* AlN, Cr_{Al} center, neutral, 3 unpaired electrons: DFT-HSE06 (remark: from a small supercell, whose images affect the defect strongly) distance from Cr to N (the 2 nearest N) 1.95 Å, distance from Cr to N (the 3rd nearest N) 1.97 Å, distance from Cr to N (the 4th nearest N) 1.97 Å